Computed values

Within HSE06 hybrid DFT, a (0001) slab of Ag<sub>3</sub>Te (space group P6<sub>3</sub>/mmc) (film 9.5 angstroms in thickness) (remark: doubtful: it includes the strain energy of another functional's geometry) is found to have a surface energy of 0.52 J/m2.

The (100) surface of LaFe2PN (space group Cmcm) (5.6 Å film) was studied in r2SCAN+rVV10, where its surface energy equals 2.12 J/m2.

A (100) slab of Zn<sub>2</sub>Ag<sub>5</sub>Ba (space group Immm) (film 10.4 angstroms in thickness) was studied in PET-OMAD-S (machine-learned potential), where its surface energy equals 0.71 J/m2.

A (11-20) slab of U<sub>2</sub>SbN<sub>2</sub> (space group P-3m1) (film 5.7 angstroms in thickness) was studied in DFT-LDA (remark: doubtful: it includes the strain energy of another functional's geometry), where its surface energy equals 1.54 J/m2.

Within r2SCAN+SOC, a (110) slab of MoV<sub>2</sub> (space group I4/mmm) (film 10.6 angstroms in thickness) is found to have a surface energy of 2.70 J/m2.

The (010) surface of La2CuSi2 (space group C2/m) (4.2 Å film) was studied in PET-OMAD-S (machine-learned potential), where its surface energy equals 1.14 J/m2.

Within DFT (PBEsol), a (10-10) slab of Zn<sub>3</sub>S<sub>2</sub>Se (space group P31m) (film 5.8 angstroms in thickness) is found to have a surface energy of 0.45 J/m2.

Within HSE06 hybrid DFT, a (110) slab of IrW (space group P4/mmm) (film 11.7 angstroms in thickness) (remark: doubtful: it includes the strain energy of another functional's geometry) is found to have a surface energy of 3.87 J/m2.

Within HSE06 hybrid DFT, a (100) slab of GaMnB (space group Cmmm) (film 8.4 angstroms in thickness) (remark: doubtful: it includes the strain energy of another functional's geometry) is found to have a surface energy of 0.61 J/m2.

Within DFT-LDA, a (0001) slab of BiAs<sub>3</sub> (space group R-3m) (film 11.0 angstroms in thickness) (remark: doubtful: it includes the strain energy of another functional's geometry) is found to have a surface energy of 0.33 J/m2.

Within MEAM (force field), the (100) surface of Y3Pd2 (space group P4/mbm) (3.8 Å film) is found to have a surface energy of 2.01 J/m2.

A (001) slab of FeSb<sub>2</sub> (space group Pnnm) (film 6.2 angstroms in thickness) was studied in CHGNet 0.3.0 (machine-learned potential), where its surface energy equals 0.50 J/m2.